Computed values

With HSE06 on r2SCAN geometries, we obtain for an O atom (bonded to 3 In and 1 Ga; 2.99 Å from the defect) at interstitial H (charge -1; as a hydroxyl; nearest metals In at 2.4 Å, Ga at 2.4 Å, In at 2.6 Å, In at 2.6 Å and In at 3.1 Å) in amorphous ternary oxide containing indium and gallium in a mole ratio of 2 to 1 (remark: such values missed their lab check; a learned potential made the glass; metals trap two of the electrons, and in HSE06 such forms are almost never as stable as charge +1; includes a lasting rearrangement of the glass) a C_Q(¹⁷O) of -2.14 MHz. With r²SCAN, we obtain for an O atom (bonded to 2 In and 1 Ga; 3.22 Å from the defect) at an O vacancy holding two H (charge +2; as one H on metal and a hydroxyl; the missing O was bonded to 1 In and 2 Zn; nearest metals Zn at 1.9 Å, Zn at 2.0 Å, In at 2.1 Å, In at 3.3 Å and Ga at 3.4 Å) in amorphous oxide with a metal composition of In:Ga:Zn = 3:1:2 (remark: not checked against measurements; a learned potential made the glass; without the cell's charged background, about 0.2 eV higher per unit of positive charge; with the core hole its sign may differ) an initial-state oxygen 1s core-electron binding energy minus its mean value in the film without defects of 0.12 eV and a defect-induced initial-state shift in the O 1s binding energy of the same atom of 0.02 eV. Calculations on Ta at an interstitial site (Ta_i) in alpha-alumina (net spin 0 μB at charge +3 and 1 μB at charge +2, in a metastable form at charge +2) with HISS (remark: one charge is never the lowest (negative U); it has rearranged away from the named sites; such barriers missed their lab check, and real ones can be far lower) yield a Marcus barrier for electron capture in charge state +3 of 1.04 eV. Calculations on a Sn–N defect pair (Sn_Ga–N_O) in beta-gallium oxide [C2/m, monoclinic] (charge +1, spin 1/2, on the Ga site with 6 O at a mean 2.00 Å and the O site with 3 Ga at a mean 1.87 Å, about Cs symmetry, nucleus: Sn with 5 O at 2.03 to 2.11 Å and 1 N at 2.05 Å, part of the defect, 2.05 Å from the atom with the most spin) with DD-PBE0 on HSE06 geometries (remark: the isotropic part lacks core polarization) yield an a_iso(¹¹⁹Sn) of 341 MHz and an axial component b of the tin-119 hyperfine tensor (A∥ = A_iso + 2b) of 10.3 MHz.